First-principles data

P21/c MoO2(10-1) on Pnma BaCO3(001), fit 2; r²SCAN+rVV10; shortest film–substrate distance: 2.86 Å; interface dipole barrier: 1.82 eV
P6_3/mmc La(0001)/Cc Cu2SiSe3(010) junction; r²SCAN+rVV10; shortest film–substrate distance: 2.82 Å; interface dipole barrier: -0.918 eV
P42/mnm IrO2(110) on Fm-3m BaO(100); r²SCAN+rVV10; shortest film–substrate distance: 1.96 Å; interface dipole barrier: 3.53 eV
Pm-3n Mo3Ge(100)/P2/c ScNbO4(010) junction; r²SCAN+rVV10; shortest film–substrate distance: 2.14 Å; interface dipole barrier: 0.532 eV
Im-3m Ta(110)/P6_3mc InN(0001)A junction, fit 2; r²SCAN+rVV10; shortest film–substrate distance: 2.03 Å; interface dipole barrier: 0.123 eV
P63/mcm Ti5Si3(0001) on Cmcm Al2TiO5(011); r²SCAN+rVV10; shortest film–substrate distance: 1.87 Å; interface dipole barrier: -0.608 eV
I4/mmm Pt2Si(101)/P-3m1 HfS2(0001) junction; r²SCAN+rVV10; shortest film–substrate distance: 2.47 Å; interface dipole barrier: -0.0919 eV
Fm-3m Cu(110)/F-43m YNiBi(110) junction; r²SCAN+rVV10; shortest film–substrate distance: 2.47 Å; interface dipole barrier: 0.662 eV
Pbca ZnSb(100) on I-42d SiO2(001); r²SCAN+rVV10; shortest film–substrate distance: 1.86 Å
P213 CoSi(111) on R-3m GaGeTe(0001); r²SCAN+rVV10; shortest film–substrate distance: 2.51 Å; interface dipole barrier: 0.792 eV
Fm-3m RbH(100)/F-43m InP(100) junction; r²SCAN+rVV10; shortest film–substrate distance: 1.43 Å; interface dipole barrier: -4.26 eV
P6/mmm ZrB2(0001)/R-3m GaGeTe(0001) junction; r²SCAN+rVV10; shortest film–substrate distance: 2.80 Å; interface dipole barrier: 0.390 eV
P-3m1 SrMg2Bi2(10-11)/R-3m B(10-11) junction; r²SCAN+rVV10; shortest film–substrate distance: 2.16 Å
Fm-3m NbN(100)/Pa-3 SrN2O6(100) junction; r²SCAN+rVV10; shortest film–substrate distance: 1.74 Å; interface dipole barrier: -1.40 eV
P6/mmm ScB2(10-11)/P6_3mc BeO(11-20) junction; r²SCAN+rVV10; shortest film–substrate distance: 2.11 Å; interface dipole barrier: 0.136 eV
P4/mbm Ta3B2(100) on P41212 SiO2(001), fit 2; r²SCAN+rVV10; shortest film–substrate distance: 1.93 Å
Pm-3m ZrRh3(111)/Fm-3m Rb2O(111) junction; r²SCAN+rVV10; shortest film–substrate distance: 3.26 Å; interface dipole barrier: 2.92 eV